Simulation summary

NaIO3 (P63) by r²SCAN shifted to the HSE06 gap => refractive index for 589 nm light polarised normal to the c axis 1.87, refractive index n in the crystallographic c direction at λ = 589 nm 1.66; vs experiment: NaIO3 (orthorhombic, Pnma): refractive index = 1.58 (at 589 nm, least principal value), refractive index = 1.63 (at 589 nm, middle principal value)
Fe₂AlO₄ (P4₁22, no. 91) by r²SCAN+U shifted to the HSE06 gap => refractive index for 589 nm light polarised normal to the c axis 2.12, refractive index n in the crystallographic c direction at λ = 589 nm 2.13
GaCrNbO6 (P42nm) by r²SCAN+U shifted to the HSE06 gap => refractive index for 589 nm light polarised normal to the c axis 2.82, refractive index n in the crystallographic c direction at λ = 589 nm 2.87
NaSeO₂Br (P2₁/m, no. 11) by r²SCAN shifted to the HSE06 gap => RI at 589 nm (vibration direction 46° from a) 1.89, refractive index n for 589 nm light polarised at 33° to the c axis 2.18, refractive index n_b at 589 nm 2.36
LaAgSn₂Se₄ (P2/m, no. 10) by r²SCAN+rVV10 shifted to the HSE06 gap => RI at 589 nm (vibration direction 38° from a) 4.26, refractive index n for 589 nm light polarised at 18° to the c axis 4.90, refractive index n_b at 589 nm 5.07
MgMn₂(PO₄)₂ (Amm2, no. 38) by r²SCAN+U shifted to the HSE06 gap => n (E ∥ a, λ = 589 nm) 1.71, refractive index n_b at 589 nm 1.71, refractive index n in the crystallographic c direction at λ = 589 nm 1.72
CsHBr2 (I4/mcm) by r²SCAN+rVV10 shifted to the HSE06 gap => refractive index for 589 nm light polarised normal to the c axis 1.78, refractive index n in the crystallographic c direction at λ = 589 nm 1.64
LiSc₂I₆ (P-1, no. 2) by r²SCAN+rVV10 shifted to the HSE06 gap => refractive index n_b at 589 nm 0.14, RI at 589 nm (vibration direction 26° from a) 2.15, refractive index n for 589 nm light polarised at 33° to the c axis 2.26
Rb₂Np₃O₈(TeO₃)₂ (P-1, no. 2) by r²SCAN shifted to the HSE06 gap => refractive index n for 589 nm light polarised at 3° to the c axis 1.85, index of refraction at 589 nm along a principal axis tilted 40° from b 1.92, RI at 589 nm (vibration direction 24° from a) 1.97
KB₅O₇(OH)₂·H₂O (P2₁/c, no. 14) by r²SCAN+rVV10 shifted to the HSE06 gap => refractive index n_b at 589 nm 1.51, RI at 589 nm (vibration direction 6° from a) 1.53, index of refraction at 589 nm almost perpendicular to the ab-plane 1.57
Bi₂Te₂S (R3m, no. 160) by r²SCAN+rVV10 shifted to the HSE06 gap => refractive index for 589 nm light polarised normal to the c axis 6.68, refractive index n in the crystallographic c direction at λ = 589 nm 6.06
AuInZrTe₃ (P2₁/m, no. 11) by r²SCAN+rVV10 shifted to the HSE06 gap => refractive index n for 589 nm light polarised at 4° to the c axis 4.11, refractive index n_b at 589 nm 3.89, refractive index at 589 nm nearly parallel to a* 4.41
Ta₂MoO₆ (P-31m, no. 162) by r²SCAN+U shifted to the HSE06 gap => refractive index for 589 nm light polarised normal to the c axis 2.54, refractive index n in the crystallographic c direction at λ = 589 nm 2.29
vanadium dioxyfluoride (VO₂F) (Pnma, no. 62) by r²SCAN+rVV10 shifted to the HSE06 gap => n (E ∥ a, λ = 589 nm) 2.01, refractive index n_b at 589 nm 2.18, refractive index n in the crystallographic c direction at λ = 589 nm 2.28
CuPdP₂O₇ (C2/c, no. 15) by r²SCAN shifted to the HSE06 gap => index of refraction at 589 nm almost perpendicular to the ab-plane 1.83, refractive index n_b at 589 nm 1.84, RI at 589 nm (vibration direction 7° from a) 1.93
AgInSnSe3 (Cmcm) by r²SCAN+rVV10 shifted to the HSE06 gap => n (E ∥ a, λ = 589 nm) 4.68, refractive index n_b at 589 nm 4.87, refractive index n in the crystallographic c direction at λ = 589 nm 4.82